Calculated properties

Q: What does DFT (PBEsol) give for CoAgNi5 in R3m?
A: The magnetic moment is 0.6 μ_B/atom.

Q: What does optB88-vdW give for Sn2CoFeLa6 in I4mm, no. 107 (under uniaxial strain of -3% in the [100] direction, other dimensions fixed)?
A: The near-Fermi-level density of states (DOS, window half-width ≈ 0.2 eV) is 0.662 states/eV per atom.

Q: What does RPA@r2SCAN give for AuIr3 in I4/mmm, no. 139?
A: The E_form is 0.3 eV atom⁻¹.

Q: What does WC give for GaPtMg in I4mm, no. 107?
A: The near-Fermi-level density of states (DOS, window half-width ≈ 0.2 eV) is 0.279 states/eV per atom and the average Fermi velocity is 8.397 10⁵ m/s.

Task: estimate the r2SCAN+SOC result for VS2 in Fd-3m, no. 227.
Answer: magnetic moment 0.3 μ_B/atom

Q: What does HSE06 hybrid DFT give for PbCuDy in F-43m, no. 216 (remark: doubtful: the cells may be in different spin or electronic states, so their differences needn't come from the stated change)?
A: The near-Fermi-level density of states (DOS, window half-width ≈ 0.4 eV) is 1.353 states/eV per atom, the spin polarization P close to the Fermi level is -91.96 % and the largest single-site spin moment (m_max) is 4.969 Bohr magnetons.

Task: estimate the PET-OMat-S (machine-learned potential) result for Pt4GeTe5 in R-3m, no. 166 (-2.4% biaxial strain parallel to (11-20)).
Answer: strain-induced change in total energy 11.61 meV/atom and average in-plane normal stress (+ tensile, − compressive) -3.514 GPa

Q: What does r2SCAN+D3(BJ) give for GeH3BCl5NSi in P21/m, no. 11 (under 2 GPa pressure)?
A: The V/N is 17 Å³/atom.

Task: estimate the DFT (PBEsol) result for UNCl in P4/nmm, no. 129 (uniaxial [001] strain of +2%) (remark: doubtful).
Answer: near-Fermi-level density of states (DOS, window half-width ≈ 0.2 eV) 1.726 states/eV per atom and spin polarization P close to the Fermi level 98.98 %

Q: What does DD-PBE0 give for Ga2K2As3 in P21/c, no. 14?
A: The calculated band gap is 1.7 eV.

Q: What does DFT (PBEsol) give for AuRh8 in I4/mmm, no. 139 (-3% biaxial strain parallel to (001))?
A: The V/N is 14 Å³/atom.

Task: estimate the r2SCAN meta-GGA result for Pt6CrNb in P4/mmm, no. 123.
Answer: magnetic moment 0.5 μ_B/atom

Task: estimate the mTASK result for Al4BAs5 in I-4m2, no. 119 (fixed Al4BP5 cell).
Answer: hole effective mass (harmonic mean over directions) 0.318 m₀

Q: What does DFT-LDA give for AlMn in Pm-3m, no. 221 (ε_biax = +2.4% in the (001) plane, all other strains zero)?
A: The near-Fermi-level density of states (DOS, window half-width ≈ 0.2 eV) is 1.068 states/eV per atom, the average Fermi velocity is 2.655 10⁵ m/s, the spin polarization P close to the Fermi level is -82.28 %, the largest single-site spin moment (m_max) is 1.739 Bohr magnetons, the strain-induced change in total energy is 14.16 meV/atom and the average in-plane normal stress (+ tensile, − compressive) is 7.622 GPa.
Experimentally, unstrained AlMn (τ, P4/mmm) has an ordered moment of 1.94 μB (for Mn).

Task: estimate the HSE06 hybrid DFT result for CdAg2SiTe4 in I-4, no. 82 (fixed Ag2ZnSiTe4 cell).
Answer: calculated band gap 1.6 eV

Q: What does rSCAN give for Al4In2N3As3 in P3m1, no. 156 (under +1.5% shear between [0001] and [1-100])?
A: The near-Fermi-level density of states (DOS, window half-width ≈ 0.4 eV) is 0.070 states/eV per atom.